Simulation summary

Compound	Space group	Case	Method	Remark	Result
rearranged form of amorphous InGaZnO4 with OH, after adsorbing 5.2 HF per nm²	-	reaction HF(g) → HF(surface, split or whole), 1.16 nm² cell	r2SCAN+rVV10	not checked against measurements; a rebuilt layer, which a real surface needn't reach; one patch of a glass that a learned potential made	integral reaction energy at this coverage, averaged from zero coverage -1.35 eV; mean ΔE<sub>rxn</sub> from 3.4 nm⁻² up to this coverage -1.08 eV
gas-phase dissociative electron attachment e⁻ + GaH(OiPr) → Ga(OiPr) + H⁻	-	-	r2SCAN-D4//ωB97X-D3(BJ)	not checked against measurements	thermochemical threshold at 0 K 0.52 eV
B at the Σ9 (114)[1-10] symmetric tilt grain boundary in bcc W	-	one solute atom per 0.85 nm²	PBEsol	only its sign in r2SCAN was checked against measurements	effect of solute on work of separation, per solute atom, Rice-Wang (positive = cohesion-enhancing, negative = embrittling), ground-state solute site on either fracture surface 0.46 eV
c-CCCHCHCHCH/Rh(211)	-	-	rev-vdW-DF2	-	Bader net charge Q<sub>ads</sub> -0.44 e; adsorption-induced work function change at a coverage of one adsorbate per 1.07 nm² -0.63 eV; highest harmonic vibrational frequency of the adsorbate 3080 cm^-1
a-InGaZnO (In:Ga:Zn = 1:3:6)	-	O atom (neighbours Ga at 1.84 Å (which has 4 O), Zn at 1.89 Å (3 O), In at 2.06 Å (5 O); 2.56 Å from the defect) at an O vacancy (charge +2; the missing O was bonded to 1 In and 3 Zn; nearest metals Zn at 2.2 Å, In at 2.4 Å, Zn at 2.8 Å, Ga at 3.0 Å and Zn at 3.0 Å)	LAK ΔSCF on r2SCAN geometries	not checked against measurements; a learned potential made the glass; without the cell's charged background, about 0.2 eV higher per unit of positive charge	oxygen 1s core-level binding energy minus its mean value in the film without defects 0.31 eV
Ti-doped Ta(110) (one substitutional dopant, site 4.6 Å below the surface)	-	-	RPBE on rescaled rev-vdW-DF2 geometries	the same calculation in rev-vdW-DF2 missed its lab check on pure metals	Ti_Ta defect formation energy with chemical potentials from solid Ti and solid Ta 0.16 eV
the aqueous cleavage of the Zr-O bond of ZrF3-OZr(OH)3 (a cluster model of ZrO2) by H3PO4	-	3 further explicit waters, etchant at 1 mol/L, a path on which the metal first binds the new group	r2SCAN-D4/SMD//B3LYP-D4	this method missed its lab check; the metal has fewer neighbors than in many solids, so may react far more easily than its film; the metal may hold too few waters; ωB97M-V's barriers on metals are below measured ones; forms with a further bridge, which can be much lower, were left out	Δ‡G at 25 °C (greatest increase from the reactants or any preceding local minimum) 58.5 kJ mol⁻¹; base-10 logarithm of the per-bond Eyring rate in s⁻¹ at 25 °C and an etchant concentration of 1 mol L⁻¹ 2.5
zinc-blende indium monophosphide	F-43m	C–S defect pair (C<sub>P</sub>–S<sub>P</sub>), charge 0, Cs symmetry, local vibrational mode: the 3rd highest of 3, mainly a stretch of In-C	r2SCAN	-	fraction of the mode's kinetic energy localized on the defect's C atom 0.95; mode kinetic energy fraction on In at 2.25 Å from the defect's C 0.03; angle between ⟨111⟩ and the displacement of the defect C atom 8 °
MgCp2 adsorbed on a free monolayer of WSe2	-	intact molecule, surface coverage 0.66 nm^-2	r2SCAN+rVV10	not checked against measurements	E<sub>ads</sub> (negative for stable adsorption) -0.51 eV
Si<sub>27</sub>C<sub>18</sub>O<sub>45</sub>H<sub>54</sub> model of organosilicate glass (SiCOH) with a methyl-to-silicon ratio of 2:3	-	one HF molecule, at rest in the lowest-energy site of one cell, centered 2.12 Å from the nearest atom of the pristine glass, shortest contact H–O 1.59 Å	r2SCAN+rVV10	the glass is a bond-switching model	ω<sub>harm</sub> of the guest (highest mode, fixed host) 3320 cm^-1; 2nd highest harmonic normal-mode frequency of the gas species with the glass network fixed 870 cm^-1; 3rd highest harmonic frequency from the guest-only partial Hessian 760 cm^-1; harmonic vibrational frequency of the guest's 4th highest mode with the glass atoms frozen 210 cm^-1; harmonic vibrational frequency of the guest's 5th highest mode with the glass atoms frozen 110 cm^-1; harmonic vibrational frequency of the guest's 6th highest mode with the glass atoms frozen 70 cm^-1
gas-phase dissociative electron attachment e⁻ + Ru(allyl)2(CO)2 → Ru(allyl)(CO)2 + allyl⁻	-	-	ωB97M-V//ωB97X-D3(BJ)	not checked against measurements	thermochemical threshold at 0 K 1.91 eV
gaseous Ta(SiH3)Cl4	-	name: tetrachloro(silyl)tantalum	ωB97X-D3(BJ)	-	ZPE correction 0.830 eV
gas-phase dissociative attachment (e + RuF2(NH2) → NH2 + RuF2⁻)	-	-	ωB97M-V//ωB97X-D3(BJ)	not checked against measurements; a ground state's spin is unsure	thermochemical threshold at 0 K 0.13 eV
gas-phase reaction SiF(CH3)3 → C2H6 + SiFCH3	-	-	ωB97M-V//PBE0-D3(BJ)	not checked against measurements	enthalpy of reaction at 298 K 247.6 kJ mol⁻¹
electron-attachment-induced fragmentation of vapor-phase MoCl<sub>2</sub>I into MoCl<sub>2</sub>⁻ and neutral I	-	-	PBE0-D3(BJ)//ωB97X-D3(BJ)	not checked against measurements	thermochemical threshold at 0 K 0.29 eV
SiHN(C(CH<sub>3</sub>)(NCH<sub>3</sub>))(CH<sub>3</sub>)* → Me-amd* + SiH* on the Ru/Si-terminated (110) surface of CsCl-type RuSi	-	Me-amd: N,N'-dimethylacetamidinate	rev-vdW-DF2	this method missed its lab check	activation energy from the adsorbed reactant 0.48 eV